Simulation summary

crystal, space group, case, functional, "local magnetic moment on the P atom in charge state -1, within its PAW sphere [Bohr magnetons]"
rhombohedral YOF, R-3m, P on F's site, DFT-r2SCAN, 0.35